{"compound": "m-ZrO2", "system": "Sc_{Zr}-Cl_{O} complex, charge +2, on the O site with 3 Zr at 2.05 to 2.16 Å, atom: Cl with 2 O at 1.73 to 2.25 Å, 1 Sc at 2.45 Å and 4 Zr at 2.69 to 3.25 Å, part of the defect", "method": "r²SCAN ΔSCF", "remark": "such values missed their lab check, which had only other elements", "Cl 2p core-level binding energy shift relative to substitutional Cl on the O site in charge state +1 [eV]": 2.00, "initial-state contribution to the Cl 2p core-level shift relative to substitutional Cl on the O site in charge state +1 [eV]": 2.44, "final-state component of the Cl 2p CLS (vs. Cl_O with q = +1) [eV]": -0.44}
{"compound": "4H-SiC", "space_group": "P63mc", "system": "Cl on C's site next to Ga on Si's site, 4H polytype, charge -2, on the C site with 4 Si at 1.88 to 1.90 Å and the Si site with 4 C at 1.88 to 1.89 Å, atom: Cl with 3 Si at 2.13 to 2.60 Å and 1 Ga at 2.30 Å, part of the defect", "method": "PBEsol ΔSCF on r²SCAN geometries", "remark": "such values missed their lab check, which had only other elements", "Cl 2p core-level binding energy shift relative to substitutional Cl on the C site in charge state +3 [eV]": -3.07}